DFT results

strontium palladium germanide (SrPdGe3) (I4mm) by DFT (r2SCAN) -> logarithmic mean energy of the phonons that couple in r2SCAN 13.2 meV, London penetration depth without defects in r2SCAN 46 nm, coherence length without defects in r2SCAN 611 nm, spread of the superconducting gap over the Fermi surface in r2SCAN 33 %, product of λ and the phonons' mean square energy in r2SCAN 128 meV²